Within r²SCANh, rhombohedral LiNbMoO$_6$ (R3) is found to have an electronic dielectric constant of 4.06, a frequency of the lowest-lying optic mode at the zone centre of 184 cm⁻¹ and a highest zone-centre vibrational frequency including the LO shift of 895 cm⁻¹.
Within HSE06, on the structure from r²SCAN, rhombohedral Cu$_6$Cr$_3$RhMo$_4$O$_{24}$ (R$\bar{3}$) is found to have an electronic dielectric constant of 7.71.